An H atom (of a hydroxyl; nearest O at 0.970 and 2.11 Å; its O has Zn at 2.06 Å (which has 5 O), Zn at 2.07 Å (4 O), Zn at 2.10 Å (3 O)) at interstitial H (charge -1; as a hydroxyl; nearest metals Zn at 2.3 Å, Zn at 2.3 Å, Zn at 2.4 Å, Zn at 2.4 Å and Zn at 2.5 Å) in non-crystalline Ga-Zn oxide of metal composition Ga:Zn = 1:5 was studied in LAK on r2SCAN geometries (remark: such values missed their lab check, which had only other elements; a learned potential made the glass; it may ionize in a larger cell; metals trap two of the electrons, and in HSE06 such forms are almost never as stable as charge +1; includes a lasting rearrangement of the glass), where its C_Q(²H) equals 0.272 MHz and its EFG asymmetry parameter η equals 0.01. Within PBEsol on r2SCAN geometries, Si on Mo's site (0.4 Å into the electrode from the electrode's outer plane; nearest its centre are Si at 0.0 Å, Mo at 2.5 Å and Mo at 2.5 Å) in a stack of m-HfO2(010) between two Mo(110) contacts (5.6 extra O/nm²) (remark: atoms' shifts narrowly missed their lab check; one small model of the interface; includes a wider rearrangement of the stack) is found to have a defect-induced Hf 4f BE shift in the initial-state approximation (one atom, 3.5 Å from the defect center) of 0.11 eV and a defect-induced Mo 3d BE shift in the initial-state approximation (one atom, 4.0 Å from the defect center) of -0.01 eV. Within RPBE//rev-vdW-DF2, atomically adsorbed hydrogen on Ti-covered Al3Ti(110) (Al-terminated, initial Ti coverage 17.9 per nm²) (lateral cell area: 1.4 nm²) (remark: the same calculation in rev-vdW-DF2 missed its lab check on clean surfaces; the surface itself rearranges; the program warned about an electronic state) is found to have a formation energy relative to H2(g) of -1.13 eV and a ΔE_ads relative to the clean surface (positive = weaker adsorption) of -1.14 eV. Within HSE06 ΔSCF on r2SCAN geometries, an O atom (of a hydroxyl; neighbours Zn at 1.97 Å (which has 4 O), Zn at 2.08 Å (5 O), Zn at 2.21 Å (5 O); H at 0.976 Å; 0.98 Å from the defect) at interstitial H (charge +1; as a hydroxyl; nearest metals Zn at 2.4 Å, Zn at 2.5 Å, Zn at 2.5 Å, Zn at 2.7 Å and In at 3.2 Å) in amorphous In-Ga-Zn oxide (In:Ga:Zn = 1:1:4) (remark: a learned potential made the glass; without the cell's charged background, about 0.2 eV higher per unit of positive charge) is found to have a ΔE_B(O 1s) with respect to the pristine-film O average of 1.75 eV. Within HSE06 ΔSCF on r2SCAN geometries, the aluminum–carbon complex (AlSi–CSi) in 4H-SiC (P63mc) (4H polytype, charge -1, on the Si site with 4 C at 1.88 to 1.89 Å, atom: C with 3 Si at 1.84 to 1.85 Å and 1 Al at 1.97 Å, 2.0 Å from the defect) (remark: such values missed their lab check) is found to have a C 1s XPS chemical shift vs. the equivalent site in the defect-free crystal of -1.13 eV and a ΔE_B(C 1s) relative to the perfect-crystal C site average of -1.15 eV. Interstitial hydrogen (H_{i}) in zinc-blende AlP (q = -1, defect density 1×10²⁰ cm⁻³, RTA at 300 K, without phonon-carrier scattering) was studied in PBEsol (partly with r2SCAN force constants) + T-matrix and Boltzmann transport (remark: the same calculation in r2SCAN missed its lab check on dopants that give free carriers; the defect's scattering is probably a little low; rough, as an atom is too loosely held to be harmonic), where its 50% accumulation frequency of the lattice thermal conductivity equals 3.4 THz and its mean free path below which phonons carry 50% of the heat equals 83 nm. CH3N(CH2)CH3* → CH3N(CH)CH3* + H* on Al/Ru-terminated RuAl(110) was studied in r2SCAN+rVV10//rev-vdW-DF2 (remark: not checked against measurements; the slab's lower magnetic state isn't used), where its energy of reaction with all species adsorbed separately equals -0.41 eV. the gas-phase dissociation Hf(OMe)4(NMe3)⁺ (in loosely held pieces) → Hf(OMe)3(NMe3)⁺ + OCH3 was studied in ωB97M-V//ωB97X-D3(BJ) (remark: not checked against measurements), where its dissociation energy (T = 0 K) equals 1.24 eV. Within HISS, an undercoordinated As with two Ga neighbours and one As neighbour near the Al2O3/GaAs(001) interface with an As-terminated GaAs (1.6 Å into the GaAs from interface 2, the lower As-terminated (001) face of GaAs against Al2O3, total charge 0, reaction: As-H + H2O → As-OH + H2) (remark: one path at one site in one model; a route with other bond changes is lower; an end point may not be fully relaxed; more than one step, with one saddle converged; a lower spin state wasn't relaxed; not checked against measurements) is found to have a reverse energy barrier of 2.21 eV. Within RPBE on PBEsol geometries, Ag on Nb's site at the 1/2⟨111⟩ 71° mixed dislocation in Nb (Im-3m) (Burgers vector 1/2⟨111⟩, line along ⟨111⟩, glide plane (110), one defect per 8.5 Å of line) (remark: the same calculation in r2SCAN missed its lab check in other metals; only the best place tried, as it's hardly bound or is repelled) is found to have a binding energy to the dislocation (positive = attractive) of 0.01 eV. Within r2SCAN with half a core hole, an O atom (neighbours Ga at 1.84 Å (which has 4 O), Ga at 1.88 Å (4 O), In at 2.15 Å (6 O)) in amorphous 1:4:1 indium-gallium-zinc oxide (defect-free quenched configuration #8, spectral broadening 1 eV, measured ZnO peak used as the energy calibration standard) (remark: such values missed their lab check; a learned potential made the glass) is found to have an oxygen K-edge XAS onset (0.25 Mb cross-section threshold) of 532.54 eV, an E_centroid (O K-edge XAS, 528–548 eV) of 539.02 eV, a position of the 1st of 2 absorption peaks at the O K edge of 534.6 eV and a photon energy of O K-edge absorption peak 2 of 2 of 538.5 eV. interstitial B at the Σ5 (310)[001] symmetric tilt grain boundary in bcc Mo (1 B atom per 0.31 nm² of GB, loaded normal to the GB at 0 K, lateral dimensions fixed, 52-site bicrystal, minimum width 5.2 Å, GB spacing 13 Å, strain relative to the clean bicrystal length, tension positive) was studied in GGA-PBEsol (remark: not fully relaxed), where its axial stress at an applied strain of 21% equals 22.3 GPa and its axial stress at an applied strain of 24% equals 22.2 GPa. A Ga atom (bonded to 4 O; 3.96 Å from the defect) at an O vacancy (charge 0; the missing O was bonded to 3 Ga; nearest metals Ga at 1.5 Å, Ga at 2.0 Å, Ga at 2.1 Å, In at 3.5 Å and Ga at 3.7 Å) in non-crystalline In-Ga oxide of metal composition In:Ga = 1:5 was studied in LAK on r2SCAN geometries (remark: such values missed their lab check; a learned potential made the glass), where its ⁷¹Ga quadrupolar coupling constant C_Q equals 15.7 MHz. The chlorine–gallium complex (ClO–GaZr) in monoclinic ZrO2 (charge -1, spin 1/2, on the O site with 3 Zr at a mean 2.09 Å, about C1 symmetry, nucleus: Zr with 6 O at 2.12 to 2.29 Å and 1 Cl at 2.51 Å, with the most spin) was studied in PBEsol on HSE06 geometries (remark: not checked against measurements; this charge is never the stable one), where its e²qQ/h (⁹¹Zr) equals -18.1 MHz. Within PBEsol on rescaled r2SCAN geometries, Br trapped at a vacancy in Ta (Im-3m) (vacancies in equilibrium, under 1 bar each of HBr and H2, if no compound forms) (remark: not checked against measurements) is found to have a log10 of the bromine solubility (atoms per host atom) at 100 °C of -35.9, a log10 of the bromine solubility (atoms per host atom) at 400 °C of -21.4 and a log10 of the bromine solubility (atoms per host atom) at 800 °C of -14.6. Within ωB97M-V/SMD//B3LYP-D4, the third transition state in the aqueous cleavage of the Si-O bond of Si(OH)3-OGe(OH)3 (a cluster model of SiGe's oxide) by H2F3⁻ (3 further explicit waters, etchant at 1 mol/L, associative path; at this point: Si-O breaks and H transfer) is found to have a WBI of the Si–O bond to the leaving group of 0.22, an IAO charge on the central Si atom of 1.95 e and an IAO partial charge of the leaving oxygen atom of -0.83 e.